{"compound": "wurtzite AlN", "space_group": "P63mc", "system": "interstitial H, charge -1, no free-carrier scattering, 1e20 defects/cm³, averaged over directions", "method": "PBEsol (partly with r²SCAN force constants) + T-matrix and Boltzmann transport", "remark": "the same calculation in r2SCAN missed its lab check on dopants that give free carriers; the defect's scattering is probably a little low", "κL (300 K, boundary MFP 20 nm) [W m⁻¹ K⁻¹]": 32.1, "κL (300 K, boundary MFP 100 nm) [W m⁻¹ K⁻¹]": 78.9, "κL (300 K, boundary MFP 1000 nm) [W m⁻¹ K⁻¹]": 158}
{"compound": "SiC", "space_group": "P63mc", "system": "S on Si's site at the stacking fault (4,1) on (0001), 4H polytype, Zhdanov numbers counted towards the Si face, charge 0", "method": "r²SCAN (VASP)", "remark": "not checked against measurements; a lower structure may be missing", "segregation energy E_seg from a cubic site in the bulk to the site nearest the stacking-fault plane (negative values indicate attraction) [eV]": -0.130}
{"compound": "thermal ALD of Al3Ti on Al-terminated Al3Ti(110) from TiCpCl3, then Al(N(CH3)2)3, then H2", "system": "doses: 10 Pa for 2 s then 100 Pa for 10 s then 100 Pa for 10 s, with 5 s purges", "method": "a mean-field microkinetic model on rev-vdW-DF2 (worse than guessing on published processes)", "remark": "this model missed its lab check; the model has no sink for the precursor's carbon, so any that stays limits growth; no growth of Al3Ti, with solid TiC favoured; that may be false, as this functional puts deposition too far uphill; not yet steady", "net Al deposition per ALD cycle at 300 °C [atoms/nm²]": -0.12, "net Ti deposition per ALD cycle at 300 °C [atoms/nm²]": 0.00}
{"compound": "*HCOOH → *HCOO + *H on Ir(111) predosed with fluorine to 11.6 atoms nm⁻²", "system": "1.03 nm² cell", "method": "rev-vdW-DF2", "remark": "this method missed its lab check on clean surfaces' barriers; the barrier may be too high, as the path starts above the reactants' lowest state; any barrier to entering the layer is left out", "transition-state energy relative to the gas-phase reactant [eV]": -0.70}
{"compound": "gas-phase ion-pair formation e⁻ + TaCl4(OSiMe3) → TaCl4⁻ + OSiMe3⁺ (rearranged) + e⁻", "method": "PBE0-D3(BJ)//ωB97X-D3(BJ)", "remark": "not checked against measurements; a ground state's spin is unsure", "thermochemical threshold at 0 K [eV]": 9.07}
{"compound": "SiF4 on the bare tungsten (110) surface", "system": "coverage 0.88 per nm², intact", "method": "r²SCAN+rVV10", "remark": "partly dissociated, with a bond stretched by over 18%; at best metastable, as a reacted form is lower in r2SCAN+rVV10", "slab deformation energy [eV]": 0.26, "molecular deformation energy on adsorption [eV]": 5.49, "interaction energy of the deformed adsorbate and surface [eV]": -6.67, "non-local dispersion part of the adsorption energy [eV]": -0.39, "ΔZPE of adsorption [eV]": -0.03, "top harmonic vibrational wavenumber of the adsorbate [cm-1]": 920}
{"compound": "H2Se on the bare ruthenium (0001) surface", "system": "coverage 0.99 per nm², intact", "method": "r²SCAN+rVV10", "remark": "at best metastable, as a reacted form is lower in r2SCAN+rVV10", "Bader charge on the adsorbate (net, positive for electron loss) [e]": 0.15, "adsorbate-induced work-function shift, Δφ [eV]": -0.65}
{"compound": "monoclinic HfO2", "space_group": "P21/c", "system": "Ti on Hf's site next to a vacancy of O, charge -2, spin 1, on the O site with 4 Hf at a mean 2.20 Å, about C1 symmetry, nucleus: Hf with 7 O at 2.04 to 2.27 Å, 3.37 Å from the atom with the most spin", "method": "PBEsol on HSE06 geometries", "spin density integrated over the atom's Voronoi cell [electrons]": 0.028}
{"compound": "3C-SiC (F-43m) with As on 3.7% of the C sites (1.8×10²¹ cm⁻³)", "system": "periodic array of neutral dopants, at the undoped r2SCAN lattice, no spin-orbit coupling", "method": "HSE06 on r²SCAN geometries", "remark": "this method missed its lab check", "EF − EV [eV]": 2.591, "m*_opt (electrons) [m_e]": 0.363, "bare plasma frequency ωp [eV]": 2.61}
{"compound": "interstitial hydrogen in amorphous indium gallium zinc oxide (In:Ga:Zn = 3:2:1)", "system": "mean over 3 sites with 1 Ga + 1 Zn around the hydroxyl's O", "method": "HSE06", "remark": "a learned potential made the glass; not checked against measurements", "minimum one-hop energy barrier, proton to another O atom, q = +1 [eV]": 0.57}
{"compound": "tBuNH2 adsorbed on bare α-Al2O3(0001)", "system": "coverage 0.73 per nm², intact", "method": "rev-vdW-DF2//r²SCAN+rVV10", "Ead (negative values indicate attraction to the surface) [eV]": -2.05}
{"compound": "amorphous In-Ga oxide (In:Ga = 1:1)", "system": "O atom (bonded to 3 In and 1 Ga; 3.93 Å from the defect) at an O vacancy holding one H (charge -1; as H on metal; the missing O was bonded to 3 In; nearest metals In at 1.7 Å, In at 1.9 Å, In at 2.4 Å, Ga at 3.4 Å and In at 3.4 Å)", "method": "r2SCAN", "remark": "such values missed their lab check; a learned potential made the glass; metals trap two of the electrons, and in HSE06 such forms are almost never as stable as charge +1", "oxygen-17 quadrupolar coupling C_Q [MHz]": -3.62, "electric field gradient asymmetry parameter": 0.69}